Compound, System, Method, Remark, "Vertical PL energy, conduction band electron captured by the defect at q = 0 [eV]", Vertical photoionisation energy for electron release from charge state -1 [eV], Vertical emission energy for radiative hole capture at charge state -1 [eV], Vertical photoionization energy for hole emission from charge state 0 [eV]
diamond cubic silicon, "pair made of nickel at an interstitial site and a substitutional boron impurity, net spin 1 μB at charge 0 and 0 μB at charge -1", DFT-HSE06, such energies were too low in their lab check, 0.46, 0.75, 0.39, 0.68